* AuGe2, (311)-oriented film, t ≈ 8 Å, outermost Ge atoms replaced with Al: PBEsol mean nearest-neighbour distance 2.582 Å, thickness t measured between outermost atomic centres 5.849 Å, substituent–host NN distance in the slab 2.583 Å
* rhombohedral graphite (carbon), nanosheet, thickness of 3 layers: rev-vdW-DF2 mean nearest-neighbour distance 1.423 Å, thickness t measured between outermost atomic centres 6.691 Å, average interlayer distance d 3.345 Å
* ZrTiSi4 [P2/c], (001) surface, 6.4 Å film: r²SCAN mean nearest-neighbour distance 2.455 Å, separation of the film's two opposite outermost atomic planes 5.964 Å, shortest interatomic distance 2.367 Å
* VW2N3 [Amm2], (010) facet, thickness t = 7.1 Å: PBE mean nearest-neighbour distance 2.083 Å, separation of the film's two opposite outermost atomic planes 5.603 Å, shortest interatomic distance 1.975 Å
* Sc2In2AlN5 [C2/m], (100) surface, 4.6 Å film: r²SCAN mean nearest-neighbour distance 2.081 Å, separation of the film's two opposite outermost atomic planes 3.578 Å, shortest interatomic distance 1.893 Å
* sodium yttrium tetrafluoride [R-3m], (11-20) facet, thickness t = 7.9 Å: PBE mean nearest-neighbour distance 2.209 Å, shortest interatomic distance 2.133 Å
* LuAl3 [P63/mmc], (0001) facet, thickness t = 4.6 Å: r²SCAN mean nearest-neighbour distance 2.724 Å, separation of the film's two opposite outermost atomic planes 2.348 Å, shortest interatomic distance 2.674 Å
* ordered In0.8Al0.2As0.4Sb0.6 [R3m], (11-20) facet, thickness t = 9.0 Å: PBE mean nearest-neighbour distance 2.693 Å, separation of the film's two opposite outermost atomic planes 7.764 Å, shortest interatomic distance 2.655 Å
* InGaNAs [R3m], (11-20) facet, thickness t = 7.4 Å: LDA mean nearest-neighbour distance 2.060 Å, separation of the film's two opposite outermost atomic planes 6.676 Å, shortest interatomic distance 1.838 Å
* FeTeSe [Pmn21], (100) surface, 3.8 Å film: PBE (remark: doubtful) mean nearest-neighbour distance 2.297 Å, separation of the film's two opposite outermost atomic planes 2.556 Å, shortest interatomic distance 2.236 Å
* ordered Cd0.5Zn0.5S0.5Se0.5 [P3m1], (11-20) facet, thickness t = 6.2 Å: PBE mean nearest-neighbour distance 2.392 Å, separation of the film's two opposite outermost atomic planes 4.416 Å, shortest interatomic distance 2.268 Å
* P-aurous bromide, nanosheet, thickness of 3 layers: PBE+D3(BJ) mean nearest-neighbour distance 2.495 Å, thickness t measured between outermost atomic centres 16.50 Å, average interlayer distance d 6.226 Å
* HfWN2 [P-6m2], (11-20) facet, thickness t = 8.8 Å: PBE mean nearest-neighbour distance 2.129 Å, separation of the film's two opposite outermost atomic planes 7.553 Å, shortest interatomic distance 2.018 Å
* NbWCN [P3m1], (11-20) facet, thickness t = 4.4 Å: PBE mean nearest-neighbour distance 2.086 Å, separation of the film's two opposite outermost atomic planes 2.856 Å, shortest interatomic distance 2.027 Å
* Sn3S3TeSe2, nanosheet: PBE mean nearest-neighbour distance 2.679 Å, thickness t measured between outermost atomic centres 3.305 Å, unit-cell edge length a 6.636 Å, average distance from Se to its 3 nearest neighbors 2.717 Å, average distance from Te to its 3 nearest neighbors 2.913 Å
* MgAl7 [R-3m], (11-20) facet, thickness t = 7.2 Å: PBEsol mean nearest-neighbour distance 2.784 Å, separation of the film's two opposite outermost atomic planes 6.335 Å, shortest interatomic distance 2.740 Å